Calculated properties

TiV2 (Fd-3m)
functional: DFT (PBEsol)
calculated band gap: 0.00 eV

SnAlSrH (No. 156)
functional: DFT (PBEsol)
remark: doubtful
mean electronic relative permittivity: 15.19
long-wavelength refractive index (mean over directions): 3.898

GaAlSc2 (No. 123), lattice fixed to that of Sc2ZnGa
functional: DFT (PBEsol)
density of states within about 0.2 eV of the Fermi level: 0.405 states/eV per atom
mean Fermi velocity: 3.853 10⁵ m/s
Drude plasma energy (mean over directions): 3.545 eV
Drude plasma energy (in the basal plane): 3.532 eV
Drude plasma energy (along c): 3.571 eV
resistivity times mean free path, ρλ (mean over directions): 19.88 10⁻¹⁶ Ω m²

Au2AsPSe8 (No. 1)
functional: DFT-LDA
remark: doubtful: it includes the strain energy of another functional's geometry
energy of formation: 0.08 eV per atom

KNaC2 (Pmmn)
functional: DFT-LDA
mean electronic relative permittivity: 2.760
long-wavelength refractive index (mean over directions): 1.661

RbCd2BO3Cl2 (R32)
functional: HISS
elastic Debye temperature: 199.5 K

Lu2Ba3Se6 (No. 139)
functional: r2SCAN-L
volume: 32.9 Å³ per atom

Sn4S5Se3 (Pm)
functional: r2SCAN+D3(BJ)
lowest optical phonon at the zone centre (negative if imaginary): 24.30 cm⁻¹

MgRb2I4 (No. 139)
functional: PET-MAD-S 1.6 (machine-learned potential)
volume: 44.0 Å³ per atom

Mn2N (P63/mmc), +1.2% biaxial strain in the (0001) plane
functional: HSE06 hybrid DFT
remark: without LO-TO splitting
top optical phonon: 625 cm⁻¹

Ba2Sb2O5 (No. 14)
functional: HSE06 hybrid DFT
remark: without LO-TO splitting
top optical phonon: 674 cm⁻¹

In2Na2S3Te (No. 5)
functional: DFT-LDA
calculated smallest direct gap: 1.696 eV